Computed values

Formula; Space group; System; Functional; Remark; Result; measured
Ca2Ni4AgBi3; No. 115; at the lattice parameters of Ca2Ni4AgSb3; r²SCAN+rVV10; -; theoretical band gap 0.00 eV; -
half-Heusler ErNiBi; -; -; DFT (LDA); -; "density of states within about 0.2 eV of the Fermi level 3.675 states/eV per atom; mean Fermi velocity 0.515 10⁵ m/s; spin polarisation near the Fermi level -92.59 %; largest spin moment on one atom 2.547 μB"; -
Co4SSe3; No. 31; -; DFT (PBEsol); -; volume 15.1 Å³ per atom; -
GeSc2Se2Te2; No. 166; -; WC; -; density of states within about 0.2 eV of the Fermi level 0.861 states/eV per atom; -
Fe2PdAl2B2; No. 65; (001) in-plane biaxial strain of -2.4%; DFT (PBEsol); -; "density of states within about 0.2 eV of the Fermi level 0.428 states/eV per atom; spin polarisation near the Fermi level -0.01 %; largest spin moment on one atom 1.093 μB; mean in-plane stress, positive in tension -9.508 GPa"; -
GeH3Cl; Cmc21; +2% biaxial strain in the (001) plane, other dimensions held; HSE06+BSE; -; "binding energy of the lowest direct exciton 1.677 eV; energy of the lowest bright exciton 4.636 eV; refractive index at 589 nm with excitons 1.760"; -
Ta11Cr; No. 65; external pressure of 8 GPa; DFT (PBEsol); -; volume 16.6 Å³ per atom; -
cubic ScN; -; +1.5% biaxial (110) strain at constant perpendicular cell length; hybrid DFT (HSE06); -; theoretical band gap 0.90 eV; unstrained ScN (Fm-3m): band gap = 0.9 eV
NiO; No. 87; -; DFT (r2SCAN); -; density of states within about 0.2 eV of the Fermi level 0.502 states/eV per atom; -
CaAg2; No. 74; (001) in-plane biaxial strain of -1%; mBEEF; doubtful: the k-mesh, or the interpolation on it, may be too coarse; density of states within about 0.2 eV of the Fermi level 0.360 states/eV per atom; -
MoF6; No. 162; external pressure of 0.5 GPa; HSE06+D3; -; "lattice constant a 4.984 Å; lattice constant c 4.698 Å; density 3.449 g/cm³; mean distance to the nearest neighbour 1.821 Å; shortest distance from Mo to its first shell of neighbours 1.821 Å; longest distance from Mo to its first shell of neighbours 1.821 Å"; MoF6 (orthorhombic, Pnma) at ambient pressure: density = 3.393 g/cm³ (173.83 K)
PbGeSi; No. 164; -; DFT (r2SCAN); -; volume 26.6 Å³ per atom; -
AgIn2AsS2; I-4m2; -; DFT (r2SCAN); doubtful: the gap is so narrow that the bands may be inverted; mean electron effective mass 0.05 electron masses; -
Mg2AgAl; No. 194; at the lattice parameters of Mg2CuAl; MS-PBEl; -; density of states within about 0.2 eV of the Fermi level 0.285 states/eV per atom; -
NiTlSe; C2/m; -; DFT (r2SCAN); -; mean distance from the Ni site to its first shell of neighbours 2.331 Å; -
Al2Se3S2; No. 8; +2% strain along [010], no Poisson relaxation; r²SCAN+D3(BJ); -; mean electron effective mass 0.66 electron masses; -
GaBP2; R3m; -; PET-OMat-S (machine-learned potential); -; lowest optical phonon at the zone centre (negative if imaginary) 68.84 cm⁻¹; -
RuIrAg3Al5; No. 8; -; SevenNet-0 (machine-learned potential); -; lowest optical phonon at the zone centre (negative if imaginary) -33.44 cm⁻¹; -
CuZn2Ge; P63/mmc; -; DFT (PBEsol); -; density of states within about 0.2 eV of the Fermi level 0.355 states/eV per atom; -
Ti3NiS6; R-3; -1.5% uniaxial strain along [1-100]; DFT (PBEsol); -; "density of states within about 0.2 eV of the Fermi level 0.360 states/eV per atom; energy relative to the unstrained cell 2.000 meV/atom; uniaxial stress, positive in tension -2.479 GPa"; -
Hg3Zn5S6Se2; No. 156; -; DFT (r2SCAN); -; volume 22.6 Å³ per atom; -
Au2AlF5; Immm; -; DFT (r2SCAN); -; theoretical band gap 0.00 eV; -
Al2SeSCl2; Pm; -1.2% uniaxial strain along [010]; QSGW; -; "onset of strong absorption (10 per μm) 6.870 eV; reflectance at 589 nm 9.436 %; refractive index at 589 nm 1.887; extinction coefficient at 589 nm 0.000; refractive index at 193 nm 2.394; extinction coefficient at 193 nm 0.010"; -
Nb2TaAu2; I4/mmm; -; PET-MAD-S 1.6 (machine-learned potential); -; "shear modulus (Hill average) 57.77 GPa; Young's modulus (Hill average) 154.6 GPa; elastic constant C11 197.8 GPa; elastic constant C12 152.8 GPa; elastic constant C13 121.2 GPa; elastic constant C33 248.4 GPa"; -